DFT results

trigonal Sr2CN2F2 [P-3m1, trigonal]
functional: SevenNet-l3i5 (machine-learned potential)
stiffness matrix element C44: 13.57 GPa
isotropic Poisson ratio (VRH): 0.345
polycrystalline longitudinal elastic wave velocity vl: 4.981 km/s
S-wave velocity of the polycrystalline material: 2.425 km/s
ΘD (elastic): 313.1 K

rhombohedral SbGaF6 [R-3, rhombohedral]
functional: PET-MAD-S 1.6+D3(BJ) (machine-learned potential)
stiffness matrix element C44: 42.23 GPa
isotropic Poisson ratio (VRH): 0.161
polycrystalline longitudinal elastic wave velocity vl: 3.506 km/s
S-wave velocity of the polycrystalline material: 2.229 km/s
ΘD (elastic): 305.4 K

trigonal Ni3IrRu5 [P31m, trigonal]
functional: GGA-PBEsol
stiffness matrix element C44: 130.5 GPa
isotropic Poisson ratio (VRH): 0.275
polycrystalline longitudinal elastic wave velocity vl: 6.315 km/s
S-wave velocity of the polycrystalline material: 3.519 km/s
ΘD (elastic): 500.7 K

Na2AgNbO4 [I-42m]
functional: MACE-MPA-0 (machine-learned potential)
stiffness matrix element C44: 20.38 GPa
isotropic Poisson ratio (VRH): 0.360
polycrystalline longitudinal elastic wave velocity vl: 4.140 km/s
S-wave velocity of the polycrystalline material: 1.935 km/s
ΘD (elastic): 252.9 K

rhombohedral Zn4Hg3Se7 [R3, rhombohedral]
functional: PET-OMat-S (machine-learned potential)
stiffness matrix element C44: 17.99 GPa
isotropic Poisson ratio (VRH): 0.316
polycrystalline longitudinal elastic wave velocity vl: 3.467 km/s
S-wave velocity of the polycrystalline material: 1.798 km/s
ΘD (elastic): 201.1 K

rhombohedral InPSnS [R3m, rhombohedral]
functional: PET-OMat-S (machine-learned potential)
stiffness matrix element C44: 20.03 GPa
isotropic Poisson ratio (VRH): 0.321
polycrystalline longitudinal elastic wave velocity vl: 3.301 km/s
S-wave velocity of the polycrystalline material: 1.695 km/s
ΘD (elastic): 188.0 K

cubic RuMoTi2 [Fm-3m, cubic]
functional: vdW-DF-C09
stiffness matrix element C44: 59.74 GPa
isotropic Poisson ratio (VRH): 0.346
polycrystalline longitudinal elastic wave velocity vl: 6.215 km/s
S-wave velocity of the polycrystalline material: 3.013 km/s
ΘD (elastic): 411.1 K

MgCoNi2C [P4/mmm]
functional: PET-OMat-S (machine-learned potential)
stiffness matrix element C44: 69.61 GPa
isotropic Poisson ratio (VRH): 0.311
polycrystalline longitudinal elastic wave velocity vl: 6.661 km/s
S-wave velocity of the polycrystalline material: 3.489 km/s
ΘD (elastic): 523.6 K